Task: estimate the harmonic transition-state theory on RPBE//rev-vdW-DF2 result for HCOOH* → HCO* + OH* on Mo(110) precovered with 10.7 O atoms/nm² (slab cell with a surface area of 1.12 nm²) (remark: the layer rearranges into a lower form than its reference; the layer has a lower arrangement that the search missed; the barrier may be far too high, as the path may not begin at the reactant's lowest pose; counts from the reactant's rearranged layer; the top may be too high, as its layer is in a higher form than the reactant's).
Answer: log10 of the forward rate constant in s⁻¹ (200 °C) 0.3, log10 of the forward rate constant in s⁻¹ (300 °C) 2.5 and log10 of the forward rate constant in s⁻¹ (400 °C) 4.0

Task: estimate the harmonic transition-state theory on optB88-vdW//rev-vdW-DF2 result for the reaction cyclo[CCCCHCHCH]* → CCHCHCHCC* on Ru(10-15) (remark: the same calculation in rev-vdW-DF2 missed its lab check on barriers; no saddle, as the path falls straight to the products).
Answer: log10 of the forward rate constant in s⁻¹ (200 °C) 8.0, log10 of the forward rate constant in s⁻¹ (300 °C) 8.8, log10 of the forward rate constant in s⁻¹ (400 °C) 9.4 and log10 of the backward rate constant in s⁻¹ (300 °C) 0.3